DFT results

Task: estimate the HSE06-D3(BJ)//r²SCAN+rVV10 result for the reaction In(THF)* + 3 F* → In vacancy + InF3(THF)(g) at a top In atom (originally bonded to 6 F) on InF3(01-12) (1.17 nm² cell) (remark: not checked against measurements).
Answer: energy required for desorption of the etch product 4.56 eV